PET-OMAD-S (machine-learned potential) predicts that rhombohedral RbTlSn2Cl6 (R3) has a formation energy from the elements of -1.23 eV per atom. HSE06 hybrid DFT predicts that tetragonal MgZrGa6 (P4/mmm) (remark: doubtful: the k-mesh, or the interpolation on it, may be too coarse) has a D(E) averaged from about 0.2 eV below to about 0.2 eV above E_F of 0.353 states/eV per atom. HSE06 hybrid DFT gives trigonal Mg2Pd3Sb (P-3m1) (+2.4% biaxial strain in (0001), no Poisson relaxation) (remark: without LO-TO splitting) a highest phonon wavenumber at q = 0 (without LO–TO splitting) of 243 cm-1. PET-OMat-S (machine-learned potential) gives tetragonal LaZrGe (P4/nmm) an elastic tensor component C44 of 11.83 GPa, a Poisson's ratio (Voigt–Reuss–Hill average) of 0.350, a longitudinal wave speed c_L in a polycrystal of 3.502 km s⁻¹, a polycrystalline shear wave velocity of 1.681 km s⁻¹ and an elastic Debye temperature θ_D of 190.3 K. DFT-LDA predicts that orthorhombic Al2Ga2AsSb3 (Pmm2) (remark: doubtful: the gap is so narrow that the bands may be inverted) has a reciprocal of the direction-averaged inverse hole effective mass of 0.111 m_0. B1WC gives cubic TiRuAl2 (F-43m) a theoretical energy band gap of 1.18 eV. r2SCAN meta-GGA gives MoP (P-6m2) a lattice parameter a of 3.236 Å, a cell length c of 3.179 Å, a ρ of 7.309 g cm⁻³, an average nearest-neighbor distance of 2.453 Å, a min. Mo–1NN distance of 2.453 Å and a distance from molybdenum to the furthest atom in its first coordination sphere of 2.453 Å. In the lab, it shows a = 3.222, c = 3.191 Å (hexagonal) and a density of 7.271 g/cm³ (X-ray). vdW-DF2 predicts that orthorhombic MoC (Cmcm) (pressure: 12 GPa) (remark: without LO-TO splitting) has a highest phonon wavenumber at q = 0 (without LO–TO splitting) of 517 cm-1.